DFT results

HSE06 hybrid DFT predicts that the Hᵢ-Y_Al complex in w-aluminium nitride (charge 0, spin 1/2, about Cs symmetry, nucleus: Al with 4 N at 1.87 to 1.89 Å, 4.08 Å from the atom with the most spin) (remark: this charge is never the stable one; the isotropic part lacks core polarization) has an isotropic ²⁷Al hyperfine coupling a of 14.7 MHz and an axial ²⁷Al hyperfine coupling b (A∥ = a + 2b) of 1.50 MHz.